Calculated properties

SiHCl3 adsorbed on hydroxylated β-Ga2O3(010), with 5.8 terminal OH and 5.8 bridging OH per nm² (coverage 0.73 per nm², intact) was studied in r2SCAN+rVV10 (remark: at best metastable, as a reacted form is lower in r2SCAN+rVV10; a bond of the surface opens), where its d$_{min}$(Cl_ads-Ga_surf) equals 2.46 angstrom, its d$_{min}$(Si_ads-O_surf) equals 1.74 angstrom, its minimum H-bond length, surface O-H···Cl (H···acceptor distance) equals 1.91 angstrom, its largest adsorption-induced change in Si-Cl bond length equals 0.322 angstrom and its largest adsorption-induced change in Si-H bond length equals 0.083 angstrom.